| Compound | Space group | Functional | V/N [Å³/atom] |
|---|---|---|---|
| Hg2SiSe4 | I-4 | r2SCAN meta-GGA | 26.6 |
| Hg(HF2)F·H2O | P2_1/m | r2SCAN+rVV10 | 9.5 |
| HfZr2C3 | Immm | r2SCAN meta-GGA | 12.9 |
| Pb2Hf3O8 | C2/m | r2SCAN meta-GGA | 15.9 |